rocksalt sodium fluoride (Fm-3m, no. 225), Co substitutional on Na, 1 of 16 replaced by vdW-DF2 => M_tot per cell 2.031 Bohr magnetons, maximum local spin moment 1.936 Bohr magnetons
InGa2As3 (P3m1), Sn substituting for As (site 5 of 6), 1 in 18 by DFT-r2SCAN (remark: doubtful: the moment doesn't fit the electron count, so bands are partly filled on this k-mesh) => M_tot per cell 0.556 Bohr magnetons, maximum local spin moment 0.107 Bohr magnetons
ordered Mg0.25Zn0.75O (Pm-3m, no. 221), neutral missing Mg atom, 32-site supercell by DFT-PBE (remark: doubtful: the moment doesn't fit the electron count, so bands are partly filled on this k-mesh) => M_tot per cell 1.611 Bohr magnetons, maximum local spin moment 0.093 Bohr magnetons
lanthanum dititanate pyrochlore, vanadium substitutional on Ti, 1 of 8 replaced by DFT-PBEsol => M_tot per cell 1 Bohr magnetons, maximum local spin moment 0.761 Bohr magnetons
Zn3S2Se (R3, no. 146), Bi substitutional on Zn (site 2 of 4), 1 of 12 replaced by PBEsol+D3 => M_tot per cell 0.966 Bohr magnetons, maximum local spin moment 0.461 Bohr magnetons
K2NaCl3 (P-3m1, no. 164), Se substitutional on Cl (next to 6 K), +1.5% biaxial strain in the (0001) plane (cubic {111}), 16.7% Se substitution by DFT-PBE => M_tot per cell 1 Bohr magnetons, maximum local spin moment 0.657 Bohr magnetons
2H-tungsten disulphide (P63/mmc, no. 194), Ga substitutional on W, (0001)-oriented, in-plane biaxial strain of +4.5%, 1 of 8 sites doped by PBE+D3(BJ) (remark: doubtful) => M_tot per cell 0.125 Bohr magnetons, maximum local spin moment 0.022 Bohr magnetons
Sc2In2GaN5 (R3m, no. 160), neutral N self-interstitial, 30-site supercell by DFT-PBEsol (remark: doubtful) => M_tot per cell 1 Bohr magnetons
Li2ZrTeO6 (R3), V substituting for Te, 1 in 4 by DFT-PBE => M_tot per cell 0.999 Bohr magnetons, maximum local spin moment 0.175 Bohr magnetons
LaYNb2O8 (C2, no. 5), P substitutional on O (site 2 of 4), 12.5% P substitution by RPBE => M_tot per cell 1 Bohr magnetons, maximum local spin moment 0.350 Bohr magnetons
RbNa2BO3 (Pmmn, no. 59), H substitutional on O (5-fold site), 16.7% H substitution by DFT-PBE (remark: doubtful) => M_tot per cell 0.100 Bohr magnetons, maximum local spin moment 0.003 Bohr magnetons
c-boron monoarsenide, neutral missing B atom, 54-site supercell by DFT-r2SCAN (remark: doubtful) => M_tot per cell 0.020 Bohr magnetons, maximum local spin moment 0.001 Bohr magnetons
Cd5S3SeTe (R3m, no. 160), As substitutional on Te, 1 of 4 replaced by DFT-PBEsol (remark: doubtful: the moment doesn't fit the electron count, so bands are partly filled on this k-mesh) => M_tot per cell 0.561 Bohr magnetons, maximum local spin moment 0.116 Bohr magnetons
Ga5AlN6 (Cm), neutral Ga vacancy (site 2 of 5), 36-atom cell by DFT-PBE => M_tot per cell 3 Bohr magnetons, maximum local spin moment 0.226 Bohr magnetons
ordered Hf0.25Ti0.75O2 (P2/m, no. 10), Cl substitutional on O (site 3 of 4), 12.5% Cl substitution by DFT-PBE => M_tot per cell 0.996 Bohr magnetons, maximum local spin moment 0.310 Bohr magnetons
Lu2FeAl3 (R-3m), neutral Lu vacancy, 24-atom cell by DFT-r2SCAN (remark: doubtful) => M_tot per cell 9.286 Bohr magnetons
silicon dioxide (Ima2, no. 46), N substitutional on O (site 3 of 3), 12.5% N substitution by DFT-r2SCAN => M_tot per cell 1 Bohr magnetons, maximum local spin moment 0.577 Bohr magnetons
YNi5 (P6/mmm, no. 191), Sr substitutional on Y, 1 of 6 replaced by DFT-PBEsol (remark: doubtful) => M_tot per cell 8.263 Bohr magnetons
ordered Mg0.375Zn0.625Te (Pmm2, no. 25), Ag substitutional on Zn (site 3 of 3), 1 of 10 replaced by HSEsol (remark: doubtful) => M_tot per cell 0.006 Bohr magnetons, maximum local spin moment 0.000 Bohr magnetons
Ga3AlO6 (R3), neutral Ga vacancy (site 1 of 3), 40-atom cell by DFT-r2SCAN => M_tot per cell 3 Bohr magnetons, maximum local spin moment 0.492 Bohr magnetons
Ge2SiN4 (I-42d), neutral Si vacancy, 28-atom cell by DFT-PBE => M_tot per cell 4 Bohr magnetons, maximum local spin moment 0.261 Bohr magnetons
SnGeSiN4 (Pm, no. 6), Al substitutional on Sn (site 1 of 2), 1 of 4 replaced by DFT-PBE (remark: doubtful: the moment doesn't fit the electron count, so bands are partly filled on this k-mesh) => M_tot per cell 0.694 Bohr magnetons, maximum local spin moment 0.130 Bohr magnetons
wurtzite MgO (P63mc), neutral Mg vacancy, 48-atom cell by DFT-PBEsol => M_tot per cell 2 Bohr magnetons, maximum local spin moment 0.344 Bohr magnetons
CdMnTi2O6 (Pc, no. 7), In substitutional on Cd, 1 of 4 replaced by DFT (LDA) (remark: not the ground state; doubtful: the moment doesn't fit the electron count, so bands are partly filled on this k-mesh) => M_tot per cell 20.21 Bohr magnetons, maximum local spin moment 4.679 Bohr magnetons